A barium dopant on a carbon site in 3C-SiC (space group F-43m, cubic) (charge state +4, free-carrier scattering neglected, defect concentration 1 × 10²⁰ cm⁻³) was studied in HSE06 (partly with r2SCAN force constants) + T-matrix and Boltzmann transport (remark: the same calculation in r2SCAN missed its lab check on dopants that give free carriers; the defect's scattering is probably a little low; from a small supercell, whose images affect the defect strongly), where its relative reduction in κ_ph (300 K) equals 72 % and its Δ(1/κ) at 300 K equals 4.8 m K/kW.